We ran DFT-HSE06 on substitutional In on the Al site (In_Al) in alpha-Al2O3 (R-3c) (minimum-energy configuration at every charge state) (remark: not checked against measurements) and found that its change in formation energy at a hydrostatic volume change of -1.5% (charge 0) is 249 meV, its change in formation energy at a hydrostatic volume change of +1.5% (charge 0) is -241 meV, its change in formation energy at -2% biaxial strain in the (001) plane (charge 0) is 595 meV, its change in formation energy at +2% biaxial strain in the (001) plane (charge 0) is -557 meV, its change in formation energy at -1% strain under uniaxial stress along [100] in the most favourable orientation (charge 0) is 102 meV and its change in formation energy at +1% strain under uniaxial stress along [100] in the most favourable orientation (charge 0) is -100 meV.

We ran DFT-HSE06 on a pair made of substitutional Al on the Sc site and substitutional N on the O site (Al_Sc–N_O) in cubic Sc2O3 (Ia-3) (minimum-energy configuration at every charge state) (remark: the supercell may bias an open shell's anisotropy; not checked against measurements) and found that its change in formation energy at a hydrostatic volume change of -1.5% (charge 0) is -103 meV, its change in formation energy at a hydrostatic volume change of +1.5% (charge 0) is 96 meV, its change in formation energy at -2% biaxial strain in the (001) plane in the most favourable orientation (charge 0) is -234 meV, its change in formation energy at +2% biaxial strain in the (001) plane in the most favourable orientation (charge 0) is 93 meV, its change in formation energy at -1% strain under uniaxial stress along [110] in the most favourable orientation (charge 0) is -42 meV and its change in formation energy at +1% strain under uniaxial stress along [110] in the most favourable orientation (charge 0) is 3 meV.

We ran DFT-HSE06 on a pair made of substitutional Lu on the Hf site and substitutional Nb on the Hf site (Lu_Hf–Nb_Hf) in monoclinic HfO2 (P21/c) (minimum-energy configuration at every charge state) (remark: not checked against measurements) and found that its change in formation energy at a hydrostatic volume change of -1.5% (charge 0) is 21 meV, its change in formation energy at a hydrostatic volume change of +1.5% (charge 0) is -28 meV, its change in formation energy at -2% biaxial strain in the (001) plane (charge 0) is 15 meV, its change in formation energy at +2% biaxial strain in the (001) plane (charge 0) is -46 meV, its change in formation energy at -1% strain under uniaxial stress along [100] (charge 0) is 4 meV and its change in formation energy at +1% strain under uniaxial stress along [100] (charge 0) is -7 meV.

We ran DFT-HSE06 on a pair made of substitutional Hf on the La site and a La vacancy (Hf_La–V_La) in hexagonal La2O3 (minimum-energy configuration at every charge state) (remark: not checked against measurements) and found that its change in formation energy at a hydrostatic volume change of -1.5% (charge 0) is 58 meV, its change in formation energy at a hydrostatic volume change of +1.5% (charge 0) is -89 meV, its change in formation energy at -2% biaxial strain in the (001) plane (charge 0) is 120 meV, its change in formation energy at +2% biaxial strain in the (001) plane (charge 0) is -304 meV, its change in formation energy at -1% strain under uniaxial stress along [100] in the most favourable orientation (charge 0) is -4 meV and its change in formation energy at +1% strain under uniaxial stress along [100] in the most favourable orientation (charge 0) is -34 meV.